With DFT-r2SCAN, we obtain for AcAlSi [I4₁md] an enthalpy of formation of -0.64 eV per atom.